{"compound": "Im-3m Ta (100)/P2_1/c GeS2 (001) interface", "method": "r2SCAN+rVV10 with HSE06 band edges", "remark": "this method failed a lab check: a barrier's change between two metals on one substrate", "ΦBn [eV]": 2.05, "ΦBp [eV]": 1.41}
{"compound": "NiSb2–β-Ga2O3 (100) interface", "method": "r2SCAN with HSE06 band edges", "remark": "this method failed its lab check", "ΦBn [eV]": 0.73, "ΦBp [eV]": 3.45}
{"compound": "Sn–InGaP2 (001) interface", "method": "r2SCAN with HSE06 band edges", "remark": "this method failed a lab check: a barrier's change between two contacts on one III–V crystal; this method failed a lab check: a barrier's change between two nitrides or other such compounds on Si or Ge", "ΦBn [eV]": 0.67, "ΦBp [eV]": 1.06}
{"compound": "Rh–AlGaSb2 (110) interface", "method": "r2SCAN with HSE06 band edges", "remark": "this method failed a lab check: a barrier's change between two contacts on one III–V crystal; this method failed a lab check: a barrier's change between two nitrides or other such compounds on Si or Ge", "ΦBn [eV]": 0.47, "ΦBp [eV]": 0.38}
{"compound": "MgAg–Si (111) interface", "method": "r2SCAN with HSE06 band edges", "remark": "this method failed its lab check", "ΦBn [eV]": 0.54, "ΦBp [eV]": 0.58}
{"compound": "Sn (100) on a BaO (001) substrate", "method": "r2SCAN+rVV10 with HSE06 band edges", "ΦBn [eV]": 0.94}
{"compound": "Pd (001) on a baddeleyite-type HfO2 (001) substrate", "method": "r2SCAN+rVV10 with HSE06 band edges", "ΦBn [eV]": 2.27}
{"compound": "P6_3/mmc NiAs (10-10)/P6_3/mmc MoSe2 (0001) interface", "method": "r2SCAN+rVV10 with HSE06 band edges", "remark": "this method failed a lab check: a barrier's change between two metals on one substrate", "ΦBn [eV]": 0.93, "ΦBp [eV]": 0.47}
{"compound": "amorphous Ti0.6Al0.4O1.8 gate dielectric on SiGe", "method": "r2SCAN with hybrid band edges", "remark": "a learned potential made the glass; this method failed its lab check", "conduction-edge offset (insulator relative to the semiconductor) [eV]": 0.784, "valence-edge offset (barrier for holes) [eV]": 3.682}
{"compound": "I4/mcm CuAl2(101) on P21/c La2SiO5(10-1)", "method": "r2SCAN+rVV10 with HSE06 band edges", "remark": "this method failed a lab check: a barrier's change between two metals on one substrate", "ΦBn [eV]": 1.71, "ΦBp [eV]": 4.53}
{"compound": "La2Ni3–Si (110) interface", "method": "r2SCAN with HSE06 band edges", "remark": "this method failed its lab check", "ΦBn [eV]": 0.29, "ΦBp [eV]": 0.82}
{"compound": "Pd5B2 on AlP(001)", "method": "r2SCAN with HSE06 band edges", "remark": "this method failed its lab check", "ΦBn [eV]": 0.90, "ΦBp [eV]": 1.36}
{"compound": "Pm-3m AuZn (100)/P4mm BaTiO3 (100) interface", "method": "r2SCAN+rVV10 with HSE06 band edges", "remark": "this method failed a lab check: a barrier's change between two metals on one substrate", "ΦBn [eV]": 0.08, "ΦBp [eV]": 3.20}
{"compound": "P4/mmm BaNb4O6 (001)/P-4m2 InGaAs2 (001) [zincblende (100)] interface", "method": "r2SCAN+rVV10 with HSE06 band edges", "remark": "this method failed a lab check: a barrier's change between two metals on one substrate", "ΦBn [eV]": -0.19, "ΦBp [eV]": 0.75}
{"compound": "Ru2Si–Si (110) interface, with interfacial As", "method": "r2SCAN with HSE06 band edges", "remark": "this method failed its lab check", "ΦBn [eV]": 0.49, "ΦBp [eV]": 0.63}
{"compound": "Fm-3m Pd (100)/R3c LiNbO3 (11-20) interface", "method": "r2SCAN+rVV10 with HSE06 band edges", "remark": "this method failed a lab check: a barrier's change between two metals on one substrate", "ΦBn [eV]": 1.65, "ΦBp [eV]": 3.39}
{"compound": "Pb (100)/ML GaSe", "method": "r2SCAN+rVV10 with HSE06 band edges", "remark": "this method failed a lab check: a barrier's change between two contacts, against spectra", "ΦBn [eV]": 0.642, "ΦBp [eV]": 2.345}
{"compound": "Al–AlGaSb2 (110) interface", "method": "r2SCAN with HSE06 band edges", "remark": "this method failed a lab check: a barrier's change between two contacts on one III–V crystal; this method failed a lab check: a barrier's change between two nitrides or other such compounds on Si or Ge", "ΦBn [eV]": 0.47, "ΦBp [eV]": 0.37}
{"compound": "ScRh on 4H-SiC(0001)", "method": "r2SCAN with HSE06 band edges", "remark": "this method failed its lab check", "ΦBn [eV]": 1.36, "ΦBp [eV]": 1.77}
{"compound": "substitutional S on the As site at the Pt(001)/GaAs(001) interface", "system": "1.56×10¹⁴ cm⁻²", "method": "r2SCAN meta-GGA", "remark": "an idealized interface; this method failed its lab check on Si and Ge", "electron injection barrier at the contact [eV]": 0.39, "Schottky barrier height for holes [eV]": 0.57}
{"compound": "W(110) on HfO2(001) (tetragonal zirconia structure)", "method": "r2SCAN+rVV10 with HSE06 band edges", "ΦBn [eV]": 2.10}
{"compound": "TiB on Ge(001)", "method": "r2SCAN with HSE06 band edges", "remark": "this method failed its lab check", "ΦBn [eV]": 0.47, "ΦBp [eV]": 0.19}
{"compound": "ScAl3–CdTe (001) interface", "method": "r2SCAN with HSE06 band edges", "remark": "this method failed its lab check", "ΦBn [eV]": 0.36, "ΦBp [eV]": 0.89}
{"compound": "TaPd2–β-Ga2O3 (001) interface", "method": "r2SCAN with HSE06 band edges", "remark": "this method failed its lab check", "ΦBn [eV]": 0.09, "ΦBp [eV]": 4.10}